When the reaction [C5HF6O2]* + MoO2Cl2 → Cl* + [C5HF6O2]MoO2Cl* at a full inhibitor layer of hexafluoroacetylacetone (enol) (bound by Hhfac → C5HO2F6* + ½ H2; 2.8 per nm²) on bare TiN(100) (1.78 nm² cell) is calculated with optB88-vdW//r²SCAN+rVV10 (remark: not checked against measurements; its electronic state is in doubt), the ΔE‡ relative to the separated reactants is 2.04 eV and the surface reaction barrier starting from the adsorbed state is 2.49 eV.
We ran HSE06 hybrid DFT on Ge on Si's site next to Zn on Si's site in diamond cubic Si in Fd-3m (charge 0, spin 1, about Cs symmetry, nucleus: Si with 3 Si at 2.35 to 2.36 Å and 1 Ge at 2.40 Å, 2.4 Å from the atom with the most spin, mean of 2 alike) (remark: the ground state is unsure) and found that its integrated spin magnetization in the atom's Voronoi volume is 0.044 electrons, its N_s↑ − N_s↓ in the atom's PAW sphere is 0.001 electrons, its spin-up minus spin-down p occupation in the atom's PAW sphere is 0.016 electrons and its d-projected spin magnetization within the atom's PAW sphere is 0.003 electrons.
We ran HSE06 on r²SCAN+rVV10 geometries on a freestanding (110)-oriented HfO2 thin film 8 cation layers thick, cut from the ferroelectric orthorhombic Pca2_1 phase (polar c direction, relaxed lateral lattice parameters, as-cut area basis, both faces bare) (remark: this method missed its lab check; the k-mesh can miss a band edge) and found that its ionisation energy from the bulk band edge (mean of both faces) is 7.00 eV.
When the reaction Si-O + H2 → Si-H + H-O of one molecule with one Si-O bond in amorphous SiO2 with one OH group per six Si atoms (Si36O75H6 model) (reacted configuration for one typical 1.61 Å bond, starting first shell of attacked Si: 4 O, of departing O: 2 Si, starting angle at O 157°) is calculated with r²SCAN+rVV10 (remark: the glass is a bond-switching model), the attacked-Si Bader charge is 3.12 e, the Bader charge on the leaving O atom is -1.45 e, the QTAIM charge of the molecule's attacking H atom is -0.65 e and the transferred-H Bader charge is 0.65 e.
We ran r2SCAN meta-GGA on an unsupported (111) film with a thickness of 0.66 nm, made of rhodium in Fm-3m (thickness: 3 atomic layers, top-side adsorbate: ordered H at 8 atoms/nm², temperature: 300 K, transport direction: [1-21]) (remark: not checked against measurements; magnetic here, unlike the bulk, perhaps spuriously; functionals differ widely on its moments) and found that its ballistic conductance per unit width is 14.1 G₀/nm, its Sharvin conductance per unit area is 1.65 ×10¹⁵ S/m², its Sharvin conductance per unit area relative to the bulk value is 0.717, its σ/σ_bulk (same constant τ) is 0.532, its percentage of ballistic conductance carried by majority-spin electrons is 44 % and its ballistic conductance ratio G/G_clean (same crystallographic direction) is 0.820.
We ran PBE0-D3(BJ)//ωB97X-D3(BJ) on gaseous HfMe(NMe2) (name: (dimethylamido)(methyl)hafnium) (remark: not checked against measurements; the spin-orbit correction may lower a closed shell slightly too much; more diffuse functions might bind the anion more) and found that its EA_adiab is 0.27 eV.
When an O atom (bonded to 3 In; to 4 In without the defect; 3.97 Å from the defect) at interstitial H (charge -1; as H on metal; nearest metals In at 1.9 Å, In at 1.9 Å, In at 3.0 Å, In at 3.1 Å and In at 3.4 Å) in indium zinc oxide (amorphous, 2 In per 1 Zn) is calculated with r2SCAN meta-GGA (remark: such values missed their lab check; a learned potential made the glass; the structure isn't a minimum in HSE06; usually not the lowest form at this charge), the C_Q (e²qQ/h) of ¹⁷O is -2.42 MHz and the η (EFG) is 0.04.
When Cu adatom on free-standing monolayer 2H-WSe2 is calculated with HSE06 hybrid DFT (remark: such values missed their lab check), the charge-state transition level (+1/0) referenced to the VBM is 1.19 eV, the donor ionization energy (+1/0) is 0.89 eV, the CTL (+1/0) w.r.t. vacuum is -4.29 eV, the acceptor ionization energy (0/-1) is 2.12 eV, the charge-state transition level (0/-1) under the CBM is -0.05 eV and the CTL (0/-1) w.r.t. vacuum is -3.35 eV.
We ran harmonic transition-state theory on RPBE//rev-vdW-DF2 on the reaction (CH3)3CN* + O* → CH3C(CH2)(CH3)N* + OH* on the Mo(321) surface and found that its base-10 logarithm of the per-site forward rate constant in s⁻¹ at 200 °C and unit coverages is -4.7, its base-10 logarithm of the per-site forward rate constant in s⁻¹ at 300 °C and unit coverages is -1.8, its base-10 logarithm of the per-site forward rate constant in s⁻¹ at 400 °C and unit coverages is 0.2 and its log10 of the reverse reaction rate per site in s⁻¹ at unit coverages and 300 °C is 1.8.
When a Zn atom (neighbours O at 1.98, 2.03, 2.05, 2.12 and 2.27 Å; H at 1.72 Å; nearest metal Zn at 2.73 Å; 1.72 Å from the defect) at interstitial H (charge 0; as H on metal; nearest metals Zn at 1.7 Å, Ga at 1.9 Å, Ga at 2.7 Å, Zn at 2.9 Å and Ga at 2.9 Å) in gallium zinc oxide (amorphous, 1 Ga per 2 Zn) is calculated with r2SCAN meta-GGA (remark: a learned potential made the glass; the structure isn't a minimum in HSE06; the isotropic part lacks core polarization; this form is never the stable one in HSE06), the Fermi contact term a_iso for ⁶⁷Zn is -37.9 MHz, the zinc-67 principal hyperfine parameter A of smallest magnitude is -21.3 MHz, the zinc-67 principal hyperfine parameter A of intermediate magnitude is -40.6 MHz and the largest-magnitude principal component of the zinc-67 hyperfine interaction is -51.8 MHz.
We ran r2SCAN meta-GGA on In_Li in ferroelectric lithium tantalate in R3c and found that its Q_Bader(In), q = +2 is 2.00 e and its Q_Bader(In), q = 0 is 0.95 e.
When the reaction O-H* + SiH2Cl2 → O-SiH2Cl* + HCl (first ligand exchange) on hydroxylated α-Al2O3(0001), with 15.3 bridging OH per nm² (1.37 nm² cell) is calculated with transition-state theory on rev-vdW-DF2//r²SCAN+rVV10 (remark: r2SCAN+rVV10 missed its lab check on barriers; the products lie above the transition state), the log10 r (r in s⁻¹ per free site), from the gas phase at 1 Torr and 100 °C is 4.0, the log10 r (r in s⁻¹ per free site), from the gas phase at 1 Torr and 200 °C is 3.2, the log10 r (r in s⁻¹ per free site), from the gas phase at 1 Torr and 300 °C is 2.7, the log10 r (r in s⁻¹ per free site), from the gas phase at 1 Torr and 400 °C is 2.4, the log k (base 10, s⁻¹) referenced to the adsorbed state, T = 100 °C is 9.7 and the log k (base 10, s⁻¹) referenced to the adsorbed state, T = 200 °C is 10.2.
We ran HSE06 ΔSCF on r²SCAN+rVV10 geometries on a surface Si atom (bonded to 3 N, and to N of the adsorbate; 1.3 Å below the adsorbate-free surface's top heavy atom) beside intact adsorbed Zr(NMe2)4 on amorphous Si3N4 with 4.3 NH2 and 4.3 NH per nm² (coverage 0.86 per nm²) (remark: its lab check passed, but had no case like this; one small patch, and a learned potential made the glass; the surface is metastable, as it has a lower form; partly dissociated, with a bond stretched by over 18%; a bond of the surface opens) and found that its E_B(Si 2p3/2) (adsorbate-free surface E_vac = 0, calibrated to one experimental line) is 106.02 eV and its E_B(Si 2p3/2) − E_B(substrate Si 2p3/2) is 0.75 eV.
When gaseous YCl3(CO) (name: carbonyltrichloroyttrium) is calculated with ωB97M-V//ωB97X-D3(BJ), the C 2p weight in the excess-electron MO of the relaxed anion is 48 %, the O 2p weight in the excess-electron MO of the relaxed anion is 22 %, the Y 4d weight in the excess-electron MO of the relaxed anion is 16 %, the fraction of the relaxed anion's excess-electron orbital outside the occupied free-atom shells is 10 % and the root-mean-square radius of the excess electron's orbital at the optimized anion geometry is 1.8 Å.
When the gas-phase dissociative electron attachment e⁻ + HfCpCl → HfCp + Cl⁻ is calculated with CCSD(T)//ωB97X-D3(BJ) (remark: not checked against measurements; a ground state's spin is unsure; spin-contaminated), the 0 K thermochemical threshold energy is 1.80 eV.
When tetragonal (P42/nmc) Hf0.5Zr0.5O2 with La on 6.25% of the cation sites and Ta on 6.25% of the cation sites (clamped to the polar phase's (001) plane at -2% biaxial strain, in its own lowest orientation, one quasi-random Hf14Zr14La2Ta2O64 cell) is calculated with r²SCAN+rVV10, the crystal volume per cation-sublattice site is 33.65 Å³ and the in-plane film stress, averaged over the two in-plane directions (tensile > 0) is -3.6 GPa.
When the loss of Cl⁻ from HfCl2I on gas-phase electron attachment to leave neutral HfClI is calculated with PBE0-D3(BJ)//ωB97X-D3(BJ) (remark: not checked against measurements), the 0 K thermochemical threshold energy is 1.72 eV.
We ran r2SCAN meta-GGA on interstitial Al (Al_i) diffusion in niobium carbide in Fm-3m and found that its Bader charge of Al in the lowest-energy configuration is 2.33 e, its magnetic moment of Al in the lowest-energy state is 0.0 μ_B, its ground-state relaxation volume is 17.7 Å³, its minimum Al-C distance in the ground state is 1.93 Å and its minimum Al-Nb distance in the ground state is 2.35 Å.
When a Ga atom (bonded to 4 O; 3.75 Å from the defect) at an O vacancy holding two H (charge 0; as two H on metals; the missing O was bonded to 4 In; nearest metals In at 1.9 Å, In at 2.4 Å, In at 2.6 Å, In at 3.5 Å and In at 3.6 Å) in non-crystalline In–Ga–Zn oxide with [In]:[Ga]:[Zn] = 2:1:1 is calculated with r2SCAN meta-GGA (remark: such values missed their lab check; a learned potential made the glass; includes a lasting rearrangement of the glass), the ⁷¹Ga quadrupolar coupling constant C_Q is 21.7 MHz and the η (EFG) is 0.42.
When a surface Ru atom (bonded to H and 9 Ru, and to Si of the adsorbate; 0.1 Å above the adsorbate-free surface's top heavy atom) beside intact adsorbed SiH2 on pristine ruthenium (0001) substrate (adsorbed at an areal density of 0.99/nm²) is calculated with r²SCAN ΔSCF on r²SCAN+rVV10 geometries (remark: its lab check passed, but had no case like this; partly dissociated, with a bond stretched by over 18%; at best metastable, as a reacted form is lower), the Ru 3d5/2 BE (vs. E_F, one-point calibration to experiment) is 279.81 eV, the E_B(Ru 3d5/2) − E_B(substrate Ru 3d5/2) is -0.18 eV, the initial-state Ru 3d5/2 chemical shift referenced to the substrate signal is -0.23 eV and the core-hole screening contribution to the Ru 3d5/2 BE shift relative to the substrate signal is 0.05 eV.
We ran ωB97X-D3(BJ) on the gas-phase abstraction reaction of H atoms with MoO2I2 to give MoO2I and HI and found that its Hirshfeld charge of Mo in the first product is 0.79 e, its length of the newly formed H–I bond in the second product is 1.61 Å and its BO_Mayer(H–I) of the new bond in product 2 is 0.99.
When the reaction CuH(g) + e⁻ → Cu⁺(g) + H⁻(g) + e⁻ is calculated with r²SCAN-D4//ωB97X-D3(BJ) (remark: not checked against measurements), the 0 K thermochemical threshold energy is 10.39 eV.
When the reaction Si-H + NH3 → Si-NH2 + H2 of one molecule with one Si-H bond in a-SiC:H (42 at.% H, Si40C44H60) (at one 1.49 Å bond picked for a low transition state, with the attacked Si bonded to 1 H and 3 C, and the leaving H to 1 Si, at the transition state) is calculated with r²SCAN+rVV10 (remark: the glass is a bond-switching model; the highest of 2 saddles), the attacked-Si Bader charge is 2.79 e, the Bader charge on the leaving H atom is -0.67 e, the q_Bader(N of the molecule) is -1.41 e and the transferred-H Bader charge is 0.49 e.
When a superlattice of alternating (001) layers of anatase TiO2 and SnO2 (period of 3 + 1 cation planes, relaxed to zero stress) is calculated with DFT (PBEsol) (remark: not checked against measurements), the energy relative to 0.75 anatase TiO2 + 0.25 rutile SnO2 is 117.4 meV per formula unit.
When the initial uptake of trimethylaluminium after the inhibitor (dimethylamino)trimethylsilane (100 Pa; a full layer wherever it stays) on bare copper(111) versus amorphous SiO2, OH coverage 4.1 nm⁻² (precursor pressure of 10 Pa) is calculated with transition-state theory on r²SCAN+rVV10 (no better than guessing on published processes) (remark: this method missed its lab check on sticking probabilities; first steps on ideal surfaces, not a film's selectivity; one patch of a glass that a learned potential made; the limits are for a further step that takes 1 s or no time; the slab has a lower form; this approach missed its lab check on selectivity; uptake on Cu(111) may be too high; uptake on SiO2 is rough), the lower bound on the uptake rate on Cu(111) relative to that on SiO2 at 150 °C, as log10 is 10.7, the lower bound on the uptake rate on Cu(111) relative to that on SiO2 at 250 °C, as log10 is 9.2, the upper limit of log10 of the uptake rate on Cu(111) over that on SiO2 at 150 °C is 13.3 and the upper limit of log10 of the uptake rate on Cu(111) over that on SiO2 at 250 °C is 12.2.
When SiH3(NEt2) adsorbed on amorphous SiO2 with 4.1 OH per nm² (associative (non-dissociative) adsorption at 0.69 nm⁻²) is calculated with RPBE-D3//r²SCAN+rVV10 (remark: the same calculation in r2SCAN+rVV10 missed its lab check; one small patch, and a learned potential made the glass; the surface is metastable, as it has a lower form), the adsorption energy E_ads (negative = exothermic) is -0.94 eV.
We ran r²SCAN+rVV10//rev-vdW-DF2 on Ta(NH2)(HF)(ads) on nitrogen-terminated ε-TaN(10-11) (remark: the same calculation in rev-vdW-DF2 missed its lab check; some starts fell apart, so it may be short-lived) and found that its formation energy (reference phases: Ta(s), HF(g), NH3(g), H2(g)) is -1.37 eV.
When LuGa3 in Pm-3m (crystal structure from r2SCAN) is calculated with LAK + Boltzmann transport with a constant relaxation time (remark: the same calculation in r2SCAN missed its lab check on Hall coefficients for a constant mean free path), the low-field ordinary Hall constant at 295 K (positive if hole-like) is -2.65 ×10⁻¹⁰ m³/C.
We ran transition-state theory on r²SCAN+rVV10 (no better than guessing on published processes) on the initial uptake of bis(ethylbenzene)molybdenum after the inhibitor bis(dimethylamino)dimethylsilane (100 Pa; a layer with a one-molecule gap in each cell wherever it stays) on bare TiN(100) vs. amorphous Al2O3 (7.2 OH nm⁻²) (precursor pressure of 10 Pa) (remark: this method missed its lab check on sticking probabilities; first steps on ideal surfaces, not a film's selectivity; one patch of a glass that a learned potential made; the limits are for a further step that takes 1 s or no time; the slab has a lower form; this approach missed its lab check on selectivity; uptake on TiN(100) is rough) and found that its lower end of the estimated range of log10 of the TiN(100) versus Al2O3 uptake-rate ratio at 150 °C is 0.0 and its upper bound on log10(r_TiN(100)/r_Al2O3) at 150 °C is 19.5.
We ran r2SCAN meta-GGA on an O atom (bonded to 4 In and 1 Zn; to 3 In and 1 Zn without the defect; 3.89 Å from the defect) at an O vacancy holding one H (charge +1; as H on metal; the missing O was bonded to 3 In and 1 Ga; nearest metals In at 2.0 Å, In at 2.2 Å, In at 2.3 Å, Ga at 2.8 Å and Zn at 3.2 Å) in non-crystalline In–Ga–Zn oxide with [In]:[Ga]:[Zn] = 3:1:2 (remark: not checked against measurements; a learned potential made the glass; without the cell's charged background, about 0.2 eV higher per unit of positive charge; with the core hole its sign may differ) and found that its O 1s BE shift (initial state only) vs. mean O BE of the defect-free film is -0.13 eV and its initial-state O 1s core-level binding energy shift relative to the same atom in the defect-free structure is 0.01 eV.
When B19 WIr in Pmma (r2SCAN cell and atomic positions, with c > a > b) is calculated with HSE06 + Boltzmann transport with a constant relaxation time (remark: the same calculation in r2SCAN missed its lab check on Hall coefficients for a constant mean free path), the weak-field ordinary Hall coefficient at 295 K with the magnetic field along the a axis is 2.13 ×10⁻¹⁰ m³/C, the normal Hall coefficient at 295 K (low field along b, negative for n-type conduction) is 2.64 ×10⁻¹⁰ m³/C, the initial slope dρ_H/dB of the ordinary Hall resistivity at 295 K for B ∥ c (negative if electron-like) is 1.17 ×10⁻¹⁰ m³/C and the 295 K ordinary Hall coeff. (low field, avg. over directions, − for electrons, + for holes) is 1.98 ×10⁻¹⁰ m³/C.
When an In atom (with a share of the trapped electrons; neighbours O at 2.07, 2.18 and 2.38 Å; nearest metal Ga at 2.81 Å; 4.03 Å from the defect) at an O vacancy holding one H (charge -1; as H on metal; the missing O was bonded to 3 In and 1 Zn; nearest metals In at 2.1 Å, Zn at 2.3 Å, In at 2.5 Å, In at 2.8 Å and Ga at 3.0 Å) in InGaZnO4 in the amorphous state is calculated with r2SCAN meta-GGA (remark: a learned potential made the glass; it may ionize in a larger cell; metals trap two of the electrons, and in HSE06 such forms are almost never as stable as charge +1; includes a lasting rearrangement of the glass), the sphere-projected s population difference for the same atom (defective minus defect-free) is 0.32.